Nb2TaMo in Pmmm was studied in LAK, where its density of states N(E) averaged over approximately EF ± 0.2 eV equals 1.079 states/eV per atom and its average band velocity magnitude at EF equals 5.653 10⁵ m/s. Within r²SCAN, GaPt5P in No. 123 (-3% uniaxial strain along [110]) is found to have a density of states N(E) averaged over approximately EF ± 0.2 eV of 0.178 states/eV per atom, an energy relative to the unstrained structure of 15.53 meV/atom and an axial stress under uniaxial loading (tensile positive) of -11.45 GPa.